Σ59 (553)[1-10] symmetric tilt grain boundary in fcc Cu, loaded normal to the GB at 0 K, lateral dimensions fixed, 50-site bicrystal, minimum width 2.5 Å, GB spacing 12 Å, 450 eV cutoff, strain relative to the clean bicrystal length, tension positive by RPBE (remark: not fully relaxed) => normal stress under 10.5% tensile strain 6.8 GPa, normal stress under 12% tensile strain 6.5 GPa